Simulation summary

With HSE06, we obtain for tetragonal Y4CGa2 in I4/mmm an enthalpy of formation of -0.6 eV per atom.